{"formula": "monoclinic HfZr2Se2Te4", "sg": "Cm", "xc": "r2SCAN+D3(BJ)", "electronic density of states near the Fermi level (within about 0.2 eV) [states/eV per atom]": 0.138}
{"formula": "tetragonal Co8In (001)", "sg": "I4/mmm", "case": "7.1 Å film", "xc": "HSE06", "remark": "doubtful: the cells may be in different spin or electronic states, so their differences needn't come from the stated change", "electronic density of states near the Fermi level (within about 0.2 eV) [states/eV per atom]": 0.241, "near-EF spin polarization [%]": 22.53, "largest local spin magnetic moment μ_spin [μ_B]": 2.022}
{"formula": "tetragonal Sc3ZrPd2", "sg": "P4/mmm", "xc": "v2-sregTM", "electronic density of states near the Fermi level (within about 0.2 eV) [states/eV per atom]": 0.952}
{"formula": "rhombohedral Pt2NiAl4 (10-10)", "sg": "R-3m", "case": "4.8 Å film", "xc": "HISS", "electronic density of states near the Fermi level (within about 0.2 eV) [states/eV per atom]": 0.306}